Crystal & System & Method & Net spin on all the Sc atoms [electrons] & Net spin on all the Si atoms [electrons] \\
\hline
Si-I & interstitial Sc atom, charge state +2, total spin 1/2, approximate point group C3v & r2SCAN on HSE06 geometries & 0.31 & 0.69 \\